monoclinic Pr2C2H in No. 12 / r2SCAN (remark: 4f moments left out) / magnetic moment: 0.00 μB/atom
rhombohedral Hf3Co4Zn intermetallic in No. 166 / r2SCAN / magnetic moment: 0.27 μB/atom
orthorhombic Hf2NbMn3 intermetallic in No. 38 / r2SCAN (remark: the magnetic order is undecided) / magnetic moment: 0.00 μB/atom
α-ScO(OH) / r2SCAN / magnetic moment: 0.00 μB/atom
orthorhombic ScAsS in No. 62 / r2SCAN+rVV10 / magnetic moment: 0.00 μB/atom
monoclinic LuSbO4 in No. 14 / HSE06 / magnetic moment: 0.00 μB/atom
orthorhombic barium copper oxide BaCuO2 in No. 63 / r2SCAN / magnetic moment: 0.00 μB/atom
monoclinic calcium vanadium oxide Ca3V2O8 in No. 12 / HSE06 / magnetic moment: 0.00 μB/atom
monoclinic Sc5CCl8 in No. 12 / r2SCAN / magnetic moment: 0.00 μB/atom
hexagonal Na3Se2S in No. 189 / r2SCAN+rVV10 / magnetic moment: 0.00 μB/atom
orthorhombic La(CN2)F in No. 63 / optB86b-vdW / magnetic moment: 0.00 μB/atom
monoclinic zirconium nickel germanide Zr2NiGe2 in No. 12 / r2SCAN / magnetic moment: 0.00 μB/atom